Within HSE, Ga$_{2}$Pt$_{2}$Ba(100) surface (space group P4/nmm, No. 129) (slab thickness = 6.7 Å) is found to have a computed band-gap energy of 0.00 eV.